Simulation summary

[GGA-PBEsol] GeVCSn (space group Pmm2, No. 25), on the lattice of GeSiCSn: density of states within about 0.2 eV of the Fermi level = 0.624 states/eV per atom, mean Fermi velocity = 3.900 10⁵ m/s